{"compound": "rutile SnO2", "space_group": "P42/mnm", "system": "S on O's site", "method": "r2SCAN with HSE06 band edges", "remark": "an unsure finite-size correction", "zero-phonon energy for electron capture at a centre of charge +6 [eV]": 1.57, "reorganization energy for electron capture by the q = +6 defect [eV]": 1.52, "mean phonon energy ħω for electron capture at q = +6 [meV]": 10, "lower-bound Huang-Rhys factor for capture of an electron by the defect with charge +6": 155.2, "configuration-coordinate crossing-point barrier for electron capture by the +6 charge state [eV]": 0.00}
{"compound": "HfO2", "space_group": "Pca21", "system": "Ta on Hf's site", "method": "r2SCAN with HSE06 band edges", "remark": "this method missed its lab check on levels", "ZPL for capture of a valence-band hole (initial charge state 0) [eV]": 4.61, "reorganisation energy λ for hole capture by a centre of charge 0 [eV]": 0.90, "mean phonon energy ħω for hole capture at q = 0 [meV]": 76, "HR factor S, lower limit (h⁺ capture, charge state 0)": 11.9, "classical barrier height E_b for nonradiative h⁺ capture at q = 0 [eV]": 3.79, "emission bandwidth at 300 K for hole capture by a center of charge 0 [eV]": 0.65}
{"compound": "rutile magnesium fluoride", "space_group": "P4_2/mnm, no. 136", "system": "zinc incorporated on the magnesium sublattice (Zn_Mg)", "method": "r2SCAN with HSE06 band edges + a polaron self-interaction correction", "zero-phonon energy for electron capture at a centre of charge +1 [eV]": 7.33, "reorganization energy for electron capture by the q = +1 defect [eV]": 1.76, "mean phonon energy ħω for electron capture at q = +1 [meV]": 67, "lower-bound Huang-Rhys factor for capture of an electron by the defect with charge +1": 26.3, "configuration-coordinate crossing-point barrier for electron capture by the +1 charge state [eV]": 4.41, "luminescence band width at 300 K for capture of an electron by the defect with charge +1 [eV]": 0.87}
{"compound": "alpha-Al2O3", "space_group": "R-3c", "system": "interstitial N", "method": "DD-RSH-CAM", "remark": "a lower state may be missing; this method missed its lab check on levels", "ZPL for capture of a valence-band hole (initial charge state -1) [eV]": 5.28, "reorganisation energy λ for hole capture by a centre of charge -1 [eV]": 2.16, "mean phonon energy ħω for hole capture at q = -1 [meV]": 80, "HR factor S, lower limit (h⁺ capture, charge state -1)": 26.8, "classical barrier height E_b for nonradiative h⁺ capture at q = -1 [eV]": 1.13, "photoluminescence peak energy for radiative recombination of a valence-band hole with the defect in charge state -1 [eV]": 3.12}